Simulation summary

1. PbYO (space group P4/nmm), (102) surface plane: r2SCAN (remark: on (102), next to O and Y) r2SCAN H₂(g) dissociative chemisorption barrier 0.59 eV, energy barrier for H₂ dissociation from the molecularly adsorbed state (r²SCAN) 0.70 eV, H₂ dissociation TS energy (r2SCAN) 0.59 eV, r2SCAN energy of H₂ fragments coadsorbed on neighboring sites 0.59 eV
2. ScHf6TaGe16 (space group Cmm2), (011) surface: r2SCAN (remark: on the second side of (011), nearest to Ta) r2SCAN H₂(g) dissociative chemisorption barrier 0.25 eV
3. RhPd2Au3Be4 (space group Amm2), (001) surface: r2SCAN (remark: on the RhAu side of (001), with the saddle 0.62 eV below the gas) r2SCAN H₂(g) dissociative chemisorption barrier 0 eV
4. ScGe₂ (space group Cmcm), (111) surface plane: r2SCAN (remark: on (111), next to Ge and Sc) r2SCAN H₂(g) dissociative chemisorption barrier 0.7 eV, energy barrier for H₂ dissociation from the molecularly adsorbed state (r²SCAN) 0.89 eV, H₂ dissociation TS energy (r2SCAN) 0.70 eV, r2SCAN energy of H₂ fragments coadsorbed on neighboring sites 0.19 eV
5. TbRuAsO (space group P4/nmm), (001) surface plane: r2SCAN (remark: on the Tb side of (001), nearest to Tb) r2SCAN H₂(g) dissociative chemisorption barrier 0.41 eV, r2SCAN energy of H₂ fragments coadsorbed on neighboring sites -0.62 eV, H₂ dissociation TS energy (r2SCAN) 0.41 eV